Computed values

crystal, symmetry, functional, rigidity modulus [GPa], elastic modulus (E) [GPa]
Cs2SiF6, Fm-3m, r²SCAN+rVV10, 8, 21